Simulation summary

bare Cu(100) surface, ordered monolayer of the thiol C10H5F17S (R-SH → RS* + ½ H2, R = 1H,1H,2H,2H-perfluorodecyl), 2.63 molecules/nm², 1 per cell
functional: BEEF-vdW on rev-vdW-DF2 geometries
remark: this kind of calculation missed its lab check; without the metal adatoms that real thiolates bind; such changes were mostly too negative
overlayer-induced change in work function ΔW: -0.81 eV